Calculated properties

crystal	space group	theory	result
orthorhombic Pt₄Sc₂Si₃	Cmce	DFT (r2SCAN)	reflectance at 450 nm 43 %; reflectance at 550 nm 47 %; reflectance at 633 nm 50 %; reflectance at 650 nm 51 %
tetragonal AlFe₂Si	P4/mmm	DFT (r2SCAN)	shear modulus G 140 GPa; elastic modulus 349 GPa; Poisson's ratio 0.25; mass density 6.43 g cm⁻³; bulk modulus B 233 GPa; A^U 0.16